Simulation summary

[RPBE//rev-vdW-DF2] dissociation of adsorbed CH3CHCH2N(CH3)CH3 into adsorbed CH3CHCH2 and N(CH3)2 on the (101) surface of θ-CuAl2, Al/Cu-terminated (remark: not checked against measurements): energy change of the surface reaction, each species adsorbed on its own = -0.25 eV
[RPBE//rev-vdW-DF2] reaction SiC(CH3)(CHC(CH3)(O))(O)* → acac* + Si* on Rh(100), acac: acetylacetonate (remark: not checked against measurements): energy change of the surface reaction, each species adsorbed on its own = -1.50 eV
[rev-vdW-DF2//r2SCAN+rVV10] Ge(110), with one H on each top Ge atom, etch step (*Ge)(*GeH)2GeH + F(g) → (*Ge)(*GeH)2Ge• + HF(g) (F• taking H), 1.36 nm² cell (remark: not checked against measurements): ΔE_r from isolated reactants to desorbed products = -3.17 eV, ΔE from separated reactants to adsorbed products, prior to desorption = -3.35 eV, desorption energy (E_des) of the gas-phase product = 0.19 eV
[optB88-vdW//rev-vdW-DF2] the reaction Al(N(CH3)2)3I* → Al(N(CH3)2)2I* + N(CH3)2* on Al-terminated D023-ZrAl3(110) (remark: this method puts whole depositions too far uphill): energy change of the surface reaction, each species adsorbed on its own = -1.18 eV
[rev-vdW-DF2] decomposition of surface-bound CH2C(CH2)N to surface-bound CH2CN and CH2 on aluminum-terminated NiAl(100) (remark: not checked against measurements): energy change of the surface reaction, each species adsorbed on its own = 0.60 eV
[PBE0-D3(BJ) on r2SCAN+rVV10 geometries] HfAl2O5 glass, reaction Al-O + HCl → Al-Cl + H-O of one molecule with one Al-O bond, for one representative 1.68 Å Al–O bond, attacked Al coordinated by 4 O, leaving O by 2 Al, Al–O–Al angle 139° (remark: the same calculation in r2SCAN+rVV10 missed its lab check on reaction energies; a learned potential made the glass; other bonds change too; the search is unsure in glasses with a metal; the molecule falls apart with no barrier; the attacked bond doesn't fully break): energy change on reaction, starting from the free gas and the gas-free glass (negative when favoured) = 1.25 eV
[optB88-vdW//rev-vdW-DF2] reaction Hf(NH3)Cp2Cl2* → Hf(NH2)Cp2Cl2* + H* on Hf/N-terminated HfN(100) (remark: this method puts whole depositions too far uphill; an adsorbate's ring lies on the surface, and has nearly left its metal): energy change of the surface reaction, each species adsorbed on its own = -2.33 eV
[rev-vdW-DF2] CH3CH2CHC(ads) → CH3CHCHC(ads) + H(ads) on RuAl(110) with mixed Al/Ru termination (remark: not checked against measurements): energy change of the surface reaction, each species adsorbed on its own = -0.26 eV
[optB88-vdW//rev-vdW-DF2] Ta(CH3)NCl2* + H* → TaNCl2* + CH4* on the N-terminated ε-TaN(10-11) surface (remark: this method puts whole depositions too far uphill): energy change of the surface reaction, each species adsorbed on its own = 0.30 eV
[rev-vdW-DF2] the reaction HCOOH* → HCOO* + H* on Ir(111) precovered with 2.5 Me-amd per nm², 1.61 nm² cell, Me-amd: N,N'-dimethylacetamidinate (remark: not checked against measurements): energy change of the surface reaction, each species adsorbed on its own = -0.49 eV
[RPBE//rev-vdW-DF2] decomposition of the NiCl adsorbate to Ni and Cl adatoms on aluminum-terminated Ni2Al3(10-11) (remark: this method puts whole depositions too far uphill): energy change of the surface reaction, each species adsorbed on its own = 0.12 eV
[r2SCAN+rVV10//rev-vdW-DF2] the reaction Al(N(CH3)2)I* → AlI* + N(CH3)2* on Al/Cu-terminated η2-CuAl(001) (axes b < c < a) (remark: this method puts whole depositions too far uphill): energy change of the surface reaction, each species adsorbed on its own = 0.75 eV
[r2SCAN+rVV10] hydroxylated bixbyite In2O3(111) (3.4 bridging OH nm⁻²), reaction O-H* + (O)2InMe* → (O)3In* + CH4 (later ligand exchange; following O-H* + InMe3 → O-InMe2* + CH4 and then O-H* + O-InMe2* → (O)2InMe* + CH4; the grafted In is bonded to three O of the surface), 1.78 nm² supercell (remark: not checked against measurements): best-site reaction energy, products separated = 2.74 eV
[HSE06-D3(BJ)//r2SCAN+rVV10] Si(111) with a single hydrogen atom chemisorbed on each first-layer silicon atom, etch step (*Si)3SiH + Br(g) → (*Si)3Si• + HBr(g) (Br• taking H), cell area 1.15 nm² (remark: not checked against measurements; without the halogen atom's spin-orbit coupling): relative energy of the separated products (separated reactants = 0) = -0.52 eV
[r2SCAN+rVV10] OH-covered SiO2 (101) surface (α-cristobalite model) with 4.9 (Si-O)3Si-OH groups per nm², etch step (*NH)3SiF + HF(g) + HF(g) → (*NH)2SiF2 + *NH2 + HF(g) (HF breaking the Si-N back bond, with a second HF as the proton's relay; NH in place of three of the site's O neighbours), 1.63 nm² supercell (remark: not checked against measurements): ΔE_r from isolated reactants to desorbed products = -0.54 eV, energy of the separated products relative to the separated reactants, at the most favourable site found = -0.73 eV, ΔE from separated reactants to adsorbed products, prior to desorption = -1.15 eV
[HSE06-D3(BJ)//r2SCAN+rVV10] β-Si3N4(0001) with 6.0 NH2 and 6.0 NH per nm², etch step (*N)2(*NH)SiF + HF(g) + H2O(g) → (*N)2SiF2···*NH2 + H2O(g) (HF adding across the Si-N back bond (to *NH), with H2O as the proton's relay; biaxially strained by -4%), 1.38 nm² cell (remark: not checked against measurements; other bonds change too): relative energy of the separated products (separated reactants = 0) = 0.38 eV, reaction energy before product desorption (relative to isolated reactants) = -0.03 eV, desorption energy of the gas-phase product = 0.40 eV